{"compound": "amorphous InGaZnO4 quenched at 270 K/ps", "system": "O atom (bonded to 1 Ga and 2 Zn; to 1 Ga and 3 Zn without the defect; 2.46 Å from the defect) at an O vacancy (charge 0; the missing O was bonded to 1 In and 2 Ga; nearest metals Ga at 1.7 Å, In at 2.0 Å, Ga at 2.1 Å, Ga at 3.0 Å and Zn at 3.3 Å)", "method": "DFT-r2SCAN", "remark": "not checked against measurements; a learned potential made the glass; with the core hole its sign may differ", "initial-state O 1s core-level binding energy shift relative to the O average in the defect-free film [eV]": -0.35, "ΔEB(O 1s, initial state) with respect to the same site in the defect-free cell [eV]": -0.26}